Computed values

4H-SiC (No. 186), P incorporated on the Si sublattice next to a Si monovacancy, 4H polytype, charge -3, on the Si site with 4 C at 1.88 to 1.89 Å and the Si site with 4 C at 1.89 to 1.90 Å | r²SCAN (remark: such values missed their lab check) | initial-state C 1s BE shift vs. pristine bulk (one atom, 1.2 Å from defect center) -1.96 eV | initial-state C 1s BE shift vs. pristine bulk (one atom, 2.1 Å from defect center) -0.70 eV | mean initial-state C 1s binding energy shift of 2 atoms at 2.6 Å from the defect centre, relative to the pristine crystal -2.89 eV | mean initial-state Si 2p binding energy shift of 2 atoms at 2.6 Å from the defect centre, relative to the pristine crystal -1.23 eV | mean initial-state Si 2p binding energy shift of 2 atoms at 2.7 Å from the defect centre, relative to the pristine crystal -1.50 eV | mean initial-state C 1s binding energy shift of 2 atoms at 3.0 Å from the defect centre, relative to the pristine crystal -0.28 eV
diamond (C), substitutional Ge next to substitutional O, charge -2 | r²SCAN (remark: such values missed their lab check) | initial-state C 1s BE shift vs. pristine bulk (one atom, 1.9 Å from defect center) -1.62 eV | mean initial-state C 1s binding energy shift of 2 atoms at 2.0 Å from the defect centre, relative to the pristine crystal -4.20 eV | mean initial-state C 1s binding energy shift of 2 atoms at 2.3 Å from the defect centre, relative to the pristine crystal -2.92 eV | mean initial-state C 1s binding energy shift of 2 atoms at 2.5 Å from the defect centre, relative to the pristine crystal -1.76 eV | C 1s binding energy shift from the defect-free crystal in the initial-state approximation, for one atom 2.6 Å from the defect centre (lower value of 2 site types at this distance) -2.91 eV | C 1s BE(defective) − BE(pristine), initial state only, single atom, higher-valued of 2 kinds of site at 2.6 Å from the defect centre -1.80 eV